DFT results

Task: estimate the hybrid DFT (HSE06) result for LiNiInF6 (P42nm).
Answer: sizes of the largest moments within atomic spheres (Ni) 1.77 μB

Task: estimate the r2SCAN+U+rVV10 result for Cs2VI5 (Fmm2).
Answer: mean electron mass 47.00 electron masses

Q: What does r2SCAN+rVV10 shifted to the HSE06 gap give for Ca4AsBr5 (C2/m)?
A: The refractive index at long wavelengths is 1.98, the electronic permittivity is 3.93, the refractive index at 589 nm is 2.08, the birefringence at long wavelengths is 0.037, the birefringence at 589 nm is 0.074 and the onset of direct absorption at 1 per μm is 2.70 eV.

Task: estimate the DFT (r2SCAN) result for SrAu6Ga2 (C2/m).
Answer: colour CIELAB (L*) 85, colour CIELAB (a*) 0.00, colour CIELAB (b*) 7 and colour CIELAB (C*) 7

Q: What does DFT (r2SCAN) give for YTaNi2Sn2 (Pmn21)?
A: The field gradient Vzz (Y) is -2.19 ×10²¹ V/m², the field gradient's asymmetry (Y) is 0.96, the field gradient Vzz (Ta) is -6.05 ×10²¹ V/m², the field gradient's asymmetry (Ta) is 1, the quadrupole coupling size (Ta) is 464 MHz and the highest NQR line (Ta) is 88.7 MHz.

Q: What does DFT (r2SCAN) give for TiMnCo2Ir2In2 (P-4m2)?
A: The resistivity times mean free path along worst axis is 39.6 ×10⁻¹⁶ Ω m² and the spin polarisation of current is 37 %.

Task: estimate the r2SCAN+U shifted to the HSE06 gap result for BaTiF5 (C2/c).
Answer: onset of direct absorption at 1 per μm 5.39 eV, computed onset above band gap 1.82 eV, onset of direct absorption at 10 per μm 8.21 eV, direct absorption at 589 nm 0.00 per μm and efficiency of an ideal solar cell 0.5 μm thick by direct absorption 0.0 %

Task: estimate the r2SCAN+rVV10 shifted to the HSE06 gap result for BaTm2Te4 (Pnma).
Answer: refractive index at long wavelengths 2.75, electronic permittivity 7.56, refractive index at 589 nm 3.14, birefringence at long wavelengths 0.060, birefringence at 589 nm 0.142 and onset of direct absorption at 1 per μm 2.17 eV

Q: What does DFT (r2SCAN) give for Ni12CuGe3 (P4/mmm)?
A: The magnetisation is 0.22 T and the spin polarisation at Fermi level is -68 %.

Task: estimate the r2SCAN+U shifted to the HSE06 gap result for Li2SrCoO4 (I-42m).
Answer: onset of direct absorption at 1 per μm 3.02 eV, computed onset above band gap 0.13 eV, onset of direct absorption at 10 per μm 3.32 eV, direct absorption at 589 nm 0.00 per μm and efficiency of an ideal solar cell 0.5 μm thick by direct absorption 4.2 %

Q: What does r2SCAN+U give for MgMnO2 (R-3m)?
A: The gap slope with pressure is 25.9 meV/GPa, the computed gap slope with log volume is -4.21 eV, the computed least direct gap slope with log volume is -4.21 eV, the log moment slope with log volume is 0.09 and the hydrostatic bulk modulus is 162 GPa.

Task: estimate the DFT (r2SCAN) result for HoNi2Ge2 (I4/mmm).
Answer: mean Bader basin volume (Ho) 15.9 Å³, mean Bader basin volume (Ni) 13.7 Å³ and mean Bader basin volume (Ge) 17.7 Å³

Task: estimate the DFT (r2SCAN) result for BaCuSi (P213).
Answer: shear modulus 25.9 GPa, Young's modulus 67.1 GPa, Poisson ratio 0.30, density 5.25 g/cm³, hydrostatic bulk modulus 54.9 GPa and universal anisotropy index 0.09

Task: estimate the DFT (r2SCAN) result for Ta5NbPt2 (P-4m2).
Answer: states at the Fermi level 1.12 per eV per atom

Q: What does r2SCAN+U+rVV10 give for Tl5CrBr8 (Cmmm)?
A: The mean electron mass is 35.00 electron masses.

Task: estimate the DFT (r2SCAN) result for Sr3AgSbO6 (R-3c).
Answer: electron density of states mass 0.39 m_e, effective density of conduction states at 300 K 6.1e+18 per cm³, distance to the next conduction band 1.89 eV, hole mass 4.6 m_e, hole density of states mass 13 m_e and effective density of valence states at 300 K 1.2e+21 per cm³

Q: What does r2SCAN+rVV10 give for Fr2NaAlP2 (Ibam)?
A: The volume is 30 Å³ per atom.

Task: estimate the DFT (r2SCAN) result for YFe3Ga2 (P6/mmm).
Answer: nearest neighbours (Fe–Ga) 2.51 Å and nearest neighbours (Y–Ga) 2.98 Å

Task: estimate the DFT (r2SCAN) result for Li2Rh3B2 (Pbam).
Answer: elastic constant (C44) 91.3 GPa, elastic constant (C55) 93.0 GPa and elastic constant (C66) 94.0 GPa

Task: estimate the r2SCAN+rVV10 result for In2AsP (I-42d).
Answer: elastic constant (C11) 92.0 GPa, elastic constant (C12) 51.8 GPa, elastic constant (C13) 51.9 GPa, elastic constant (C33) 91.8 GPa, elastic constant (C44) 42.0 GPa and elastic constant (C66) 41.8 GPa

Q: What does DFT (r2SCAN) give for HfZr3Ge2C2 (P3m1)?
A: The reflectance (450 nm) is 51 %, the reflectance (550 nm) is 52 %, the reflectance (633 nm) is 51 % and the reflectance (650 nm) is 51 %.

Q: What does r2SCAN with spin–orbit coupling give for TlMgPS4 (P21/m)?
A: The valence spin splitting is 0.00 meV, the valence spin splitting coefficient α is 0.00 eV Å, the conduction spin splitting is 0.00 meV and the conduction spin splitting coefficient α is 0.00 eV Å.

Task: estimate the DFT (r2SCAN) result for Cs3K2OsO6 (C2/m).
Answer: volume 19 Å³ per atom

Task: estimate the DFT (r2SCAN) result for Sc3AgC (I4/mcm).
Answer: reflectance (450 nm) 51 %, reflectance (550 nm) 49 %, reflectance (633 nm) 42 % and reflectance (650 nm) 40 %

Q: What does r2SCAN with spin–orbit coupling give for BaThN2 (P63/mmc)?
A: The valence spin splitting is 0.00 meV, the valence spin splitting coefficient α is 0.00 eV Å, the conduction spin splitting is 0.00 meV and the conduction spin splitting coefficient α is 0.00 eV Å.

Q: What does r2SCAN+U give for KCoTeO6 (P312)?
A: The quadrupole coupling size (O) is 6.51 MHz and the highest NQR line (O) is 1.75 MHz.

Q: What does DFT (r2SCAN) give for Ti6ZnSb2 (P-62m)?
A: The quadrupole coupling size (Sb) is 89.8 MHz and the highest NQR line (Sb) is 27.0 MHz.

Q: What does DFT (r2SCAN) give for Ca5Au2Ge2 (Cmce)?
A: The states at the Fermi level per eV per atom of its element (Ca 3d) is 0.41, the states at the Fermi level per eV per atom of its element (Au 5d) is 0.019, the states at the Fermi level per eV per atom of its element (Ge 4s) is 0.024 and the states at the Fermi level per eV per atom of its element (Ge 4p) is 0.33.

Q: What does DFT (r2SCAN) give for lanthanum hexaboride (Pm-3m)?
A: The nearest neighbours (B–B) is 1.66 Å and the nearest neighbours (La–B) is 3.05 Å.

Q: What does r2SCAN+rVV10 give for TlNbOCl4 (C2)?
A: The computed band gap is 2.0 eV.

Q: What does DFT (r2SCAN) give for Rh2CuGe (P4/mmm)?
A: The reflectance (450 nm) is 52 %, the reflectance (550 nm) is 52 %, the reflectance (633 nm) is 52 % and the reflectance (650 nm) is 52 %.

Q: What does DFT (r2SCAN) give for CoRhIr4 (Pmmn)?
A: The volume is 14 Å³ per atom.